DFT results

CaYPt2 (Fm-3m), Au substituting for Pt, 1 in 16
functional: r2SCAN
DOS within ~0.4 eV of E_F: 0.432 states/eV per atom

VFeGa, (110) film, about 10 Å thick
functional: HSE12
DOS within ~0.2 eV of E_F: 0.354 states/eV per atom

monoclinic TiSi2O6 (Cc)
functional: r2SCAN
electron effective mass m*: 6.42 m_0

cubic Ca2PtPd (Fm-3m)
functional: r²SCAN+SOC
DOS within ~0.4 eV of E_F: 0.254 states/eV per atom

CaNiAgGe (P4/nmm)
functional: r²SCAN+SOC
DOS within ~0.4 eV of E_F: 0.571 states/eV per atom

tetragonal Au3Ag12Cu (P4/mmm), point defect Pd_Au (site 1 of 2), 1-in-6 replacement
functional: r2SCAN
DOS within ~0.4 eV of E_F: 0.279 states/eV per atom

monoclinic NaLa2RuO6 (P2_1/c), point defect Re_Ru, 1-in-4 replacement
functional: r2SCAN
remark: not the ground state
unit-cell parameter a: 5.606 Å
b-axis length: 5.950 Å
c-axis lattice parameter: 9.751 Å
mean dopant-site bond length (CN = 6): 1.897 Å
volume change per atom: 0.257 %

(110) tetragonal ZrTi2C3 surface (I4/mmm), 8.9 Å thin film
functional: HSE06
vacuum work function: 4.22 eV

rhombohedral Pd2NiSn4 (R-3m)
functional: MACE-MPA-0 (machine-learned potential)
isotropic shear modulus μ (Hill approximation): 26.82 GPa
aggregate Young's modulus Y (VRH): 72.67 GPa
elastic stiffness c11: 112.7 GPa
elastic stiffness c12: 73.27 GPa
elastic stiffness c13: 65.52 GPa
elastic stiffness c33: 118.0 GPa

A15 V3Au (Pm-3n), Lu substituting for Au, 12.5% Lu
functional: r2SCAN
unit-cell parameter a: 4.864 Å
mean dopant-site bond length (CN = 12): 2.778 Å
volume change per atom: 1.459 %

Ir2B3 (P63/mmc), neutral He interstitial, 70-atom cell
functional: r2SCAN
remark: doubtful: the cells may differ in a second way, such as a distortion that only some of them made, so their differences needn't come from the stated change
DOS within ~0.4 eV of E_F: 0.210 states/eV per atom

tetragonal Ca2MgZnN (P4/mmm)
functional: r2SCAN
E_form: -0.51 eV atom⁻¹

chalcopyrite MgSiAs2, point defect Te_Si, 1-in-8 replacement
functional: r2SCAN
substitution energy: 2.44 eV

orthorhombic K2SiAs2 (Ibam), point defect Se_As, 1-in-12 replacement
functional: evGW0@r²SCAN
remark: doubtful
calculated widest band gap in the vicinity of the Fermi level: 1.052 eV

orthorhombic AgCoCl3 (Cmc2_1), two-dimensional structure, 2 layers thick
functional: HSE06+D3
remark: not the ground state
electron affinity χ: 4.18 eV

tetragonal CaNiGe (P4/nmm), point defect Ga_Ge, 1-in-8 replacement
functional: r²SCAN+rVV10
DOS within ~0.4 eV of E_F: 0.709 states/eV per atom

Mg2C (Fm-3m), (111) surface, 12.5 Å film
functional: BEEF-vdW
E_vac − E_VBM: 3.18 eV

ScNiSn (F-43m), (110) surface, 6.5 Å film
functional: r2SCAN
average nearest-neighbour interatomic distance: 2.539 Å
film thickness t from the outermost nuclear positions: 4.359 Å
shortest interatomic distance: 2.496 Å

ScInN2 (Pmc21), (010) surface, 18.3 Å film
functional: HISS
electron affinity χ: 3.33 eV

(001) monoclinic wolframite-type CuWO4 surface (P2/c), 7.5 Å thin film
functional: r2SCAN
remark: not the ground state
electron affinity χ: 7.16 eV

orthorhombic Ta3MoAsP3 (Amm2), point defect Vac_Ta^× (next to 2 As and 4 P), supercell of 24 atoms
functional: MGGAC
DOS within ~0.4 eV of E_F: 0.385 states/eV per atom

LaHO2 (P21/m)
functional: r2SCAN
bulk modulus B_0: 93 GPa

orthorhombic ZnSiO3 (Ibam), point defect Sn_Si, 25% Sn-doped
functional: evGW0@r²SCAN
calculated widest band gap in the vicinity of the Fermi level: 5.702 eV
calculated HOMO-LUMO gap: 5.702 eV

tetragonal Au2AgAl (P4/mmm)
functional: LDA (VWN)
remark: doubtful
mean carrier speed at the Fermi energy: 9.715 10⁵ m/s